When intermetallic WRuCu2 (I4/mmm, no. 139) is calculated with r2SCAN+rVV10, the volume is 13 Å³/atom. When intermetallic TaNi6Sn (P4/mmm, no. 123) is calculated with rVV10, the density of states within about 0.2 eV of the Fermi level is 0.632 states/eV per atom. We ran DD-RSH-CAM on CuPt-ordered In0.5Ga0.5P (R3m, no. 160) and found that its computed smallest direct gap is 1.458 eV. When it is measured, the band gap is 1.85 eV (CuPt-ordered, 298 K, ordered alloy, smallest gap observed). When MgGeS3 (R-3, no. 148) is calculated with LDA, the computed band gap is 0.8 eV.